compound & system & functional & remark & standard Gibbs energy change at 25 °C [kJ/mol] \\
\hline
aqueous conversion of [Mn(C6H4O2)(OH)(H2O)2]⁻ (distorted trigonal bipyramidal, sextet, ligand bound by 2 phenolic O) to [Mn(C6H5O2)(OH)2(H2O)]⁻ (tetrahedral, sextet, ligand bound by 1 phenolic O, protonated at phenolic O) & balanced by liquid water; ligand, in any protonation state: catecholate & LC-ωPBE-D3(BJ)/SMD//B3LYP-D4 with no outer waters & not checked against measurements & 19.7 \\
aqueous conversion of [Mg(C6H5O2)(H2O)4]⁺ (octahedral, singlet, ligand bound by 1 phenolic O and 1 phenolic OH, protonated at coordinated phenolic O) to [Mg(C6H5O2)(H2O)5]⁺ (octahedral, singlet, ligand bound by 1 phenolic O, protonated at phenolic O) & balanced by liquid water; ligand, in any protonation state: catecholate & PBE0-D3(BJ)/SMD//B3LYP-D4 with no outer waters & not checked against measurements & 8.5 \\
aqueous conversion of [Ca(C2H5O7P2)(H2O)6]⁻ (distorted capped trigonal prismatic, singlet, ligand bound by 1 phosphoryl O, protonated at alcohol O and phosphoryl O) to [Ca(C2H5O7P2)(H2O)5]⁻ (pentagonal bipyramidal, singlet, ligand bound by 2 phosphoryl O, protonated at alcohol O and phosphoryl O) & balanced by liquid water; ligand, in any protonation state: 1-hydroxyethane-1,1-diphosphonate & r2SCAN-D4/SMD//B3LYP-D4 with no outer waters & not checked against measurements & -2.0 \\
aqueous conversion of [WO2(C3H2O4)2]²⁻ (distorted octahedral, singlet, ligand bound by 4 carboxyl O) to [WO2(C3H2O4)(C3H3O4)(OH)]²⁻ (octahedral, singlet, ligand bound by 3 carboxyl O, protonated at carboxyl O) & balanced by liquid water; ligand, in any protonation state: malonate & PBE0-D3(BJ)/SMD//B3LYP-D4 with no outer waters & not checked against measurements & 16.0 \\